Computed values

Within r2SCAN meta-GGA, MoPAs (Cmc21) ((001) in-plane biaxial strain of -2.25%) is found to have a V/N of 15.4 Å³ per atom.

Within RPA@r2SCAN, ordered Ta0.25Nb1.75Pt (I4mm) is found to have a formation energy referenced to the P4/nmm phases of Nb2Pt and Ta2Pt of -0.593 meV per atom.

TaPt2Ag (I4/mmm) was studied in LAK, where its ΔEf equals -0.38 eV/atom.

R-Nb2O5 (C2/m) (-3% uniaxial strain along [001], other dimensions held) was studied in DFT (PBEsol) (remark: without LO-TO splitting), where its top zone-centre optical mode equals 829 cm^-1. Experimentally, unstrained Nb2O5 (N, C2/m) has a highest zone-centre phonon of 995 cm⁻¹ (298 K).

Within TASK, B2NP (R3m) is found to have a harmonic average of the effective mass of holes over crystal directions of 0.257 m_e.

Sc8Zr2ZnHg (I4/mmm) (+2% uniaxial strain along [110], other dimensions held) was studied in PET-OMAD-S (machine-learned potential), where its softest optical mode frequency at q = 0 (negative if unstable) equals 58.23 cm^-1.

AlGaSi2O6 (P31m) was studied in r2SCAN meta-GGA, where its me* equals 1.10 m_e.

Within PBE0, ScAlN2 (R-3m) (at 5 GPa) is found to have a calculated electronic band gap of 2.60 eV.

Hf3Rh6Zn2Ga (Immm) (at a pressure of 10 GPa) was studied in r2SCAN meta-GGA, where its V/N equals 14.5 Å³ per atom.

Within rVV10, HfWMo2Se8 (C2) is found to have a ΔEf of -0.61 eV/atom.

Within PET-OMAD-S (machine-learned potential), Ag2Ga2SeTe3 (C2) is found to have a V/N of 28.5 Å³ per atom.

AlGe2Sb (I-42d) (in the GaGe2Sb lattice) was studied in DFT-LDA, where its calculated direct gap Eg,dir equals 0.385 eV.

Within DFT (PBEsol), Lu2Zr2Ag (I4/mmm) (in the Sc2Zr2Ag lattice) is found to have a softest optical mode frequency at q = 0 (negative if unstable) of 64.23 cm^-1.

Within DFT (PBEsol), Al2B3P4N (R3m) is found to have a ΔEf of -0.02 eV/atom.

Within HSE06 hybrid DFT, CaSn3PbS5 (Imm2) is found to have a density of 5.101 g cm⁻³, a ⟨dNN⟩ of 2.855 Å, an a-axis lattice constant of 4.116 Å, a unit-cell parameter b of 5.833 Å, a length of lattice vector c of 20.71 Å and an average bond length from Pb to its 6 closest atoms of 2.965 Å.

Zr3AgZn2 (P4/mmm) ((001) in-plane biaxial strain of +0.8%) was studied in r2SCAN meta-GGA, where its softest optical mode frequency at q = 0 (negative if unstable) equals 81.66 cm^-1.

Ta4InC2P (P-6m2) was studied in r2SCAN meta-GGA, where its average DOS within approximately ±0.2 eV of the Fermi level equals 0.364 states/eV per atom.

Within DFT (PBEsol), Li2BaSnO4 (I-42m) (remark: doubtful) is found to have a harmonic average of the effective mass of holes over crystal directions of 1.410 m_e.

TiRuNiAl (F-43m) was studied in r2SCAN meta-GGA, where its average DOS within approximately ±0.2 eV of the Fermi level equals 0.718 states/eV per atom and its average vF equals 3.359 10⁵ m/s.

Within HSE12s, Nb4Co3Ir (I4/mmm) is found to have a V/N of 14.4 Å³ per atom.

Ge9Si5 (R3m) was studied in r2SCAN meta-GGA, where its ΔEf equals 0.01 eV/atom.

TaRh (P21/m) was studied in SG4, where its softest optical mode frequency at q = 0 (negative if unstable) equals 78.58 cm^-1.

Al5PAs2Sb2 (Imm2) was studied in HSE06 hybrid DFT, where its calculated electronic band gap equals 1.59 eV.

Within AM05, ordered Sn0.5Ge0.25Si0.25 (Pmm2) (remark: without LO-TO splitting) is found to have a top zone-centre optical mode of 339 cm^-1.